Simulation summary

We ran r²SCAN+rVV10 on the etch step (*N)2ZrF2 + HF(g) + H2O(g) → (*N)ZrF3 + *NH + H2O(g) (HF breaking the Zr-N back bond, with H2O as the proton's relay; once the site has reacted with 1 HF; Zr in place of the reacting Si atom; the site also has a dative bond to *NH; the site also has a dative bond to *NH2) on β-Si3N4(0001) with NH2 and NH coverages of 6.0 and 6.0 nm⁻² (1.50 nm² slab model) and found that its zero-point vibrational energy (ZPVE) correction to the coadsorption energy of the two unreacted molecules is 0.15 eV.
When the etch step (*O)3Si(OH) + HF(g) + HF(g) → (*O)2SiF(OH) + *OH + HF(g) (HF breaking the Si-O back bond, with a second HF as the proton's relay) on amorphous SiO2 with 1.4 free OH per nm² (at the Si that starts bonded to O at 1.62, O at 1.64, O at 1.64 and O at 1.66 Å, whose 1.66 Å bond breaks, 1.45 nm² cell) is calculated with r²SCAN+rVV10 (remark: one patch of a glass that a learned potential made; one site of one small amorphous model; the surface is metastable, as it has a lower form), the zero-point vibrational energy (ZPVE) correction to the coadsorption energy of the two unreacted molecules is 0.18 eV.
When the etch step (*Si)2(*SiH)GeF + HF(g) + H2O(g) → (*Si)(*SiH)GeF2 + *SiH + H2O(g) (HF breaking the Ge-Si back bond, with H2O as the proton's relay) on Si0.5Ge0.5(100)-(2×1), with one H on each dimer atom (at a site where one Ge atom starts bonded to F at 1.76, Si at 2.40, Si at 2.41, Si at 2.45 Å, 1.22 nm² cell) is calculated with r²SCAN+rVV10 (remark: one random arrangement of the alloy), the zero-point contribution to E_coads of both molecules before reaction is 0.17 eV.
When the etch step *In + *OH + HCl(g) + H2O(g) → *In-Cl + H2O(g) + H2O(g) (HCl turning OH into H2O, with H2O as the proton's relay, with its Cl going to In) on amorphous InGaZnO4 slab with an areal density of 6.9 OH per nm² (A = 1.16 nm² per surface cell) is calculated with r²SCAN+rVV10 (remark: one patch of a glass that a learned potential made; the surface is metastable, as it has a lower form), the zero-point contribution to E_coads of both molecules before reaction is 0.16 eV and the ZPE correction to the reaction energy (separated reactants → separated products) is 0.05 eV.
We ran r²SCAN+rVV10 on the etch step (*Si)2Si(OH)2 + H2O(g) + H2O(g) → (*Si)Si(OH)3 + *SiH + H2O(g) (H2O breaking the Si-Si back bond, with a second H2O as the proton's relay; once the site has reacted with 1 H2O) on Si(111) with one H bonded to every outermost Si atom (A = 1.15 nm² per surface cell) and found that its zero-point contribution to E_coads of both molecules before reaction is 0.19 eV.
When the etch step *Hf + *OH + HF(g) + H2O(g) → *Hf-F + H2O(g) + H2O(g) (HF turning OH into H2O, with H2O as the proton's relay) on monoclinic HfO2(-111), hydroxylated (2.3 nm⁻² terminal OH, 2.3 nm⁻² bridging OH, 2.3 nm⁻² H2O) (A = 1.31 nm² per surface cell) is calculated with r²SCAN+rVV10, the zero-point contribution to E_coads of both molecules before reaction is 0.17 eV and the ZPE correction to the reaction energy (separated reactants → separated products) is -0.01 eV.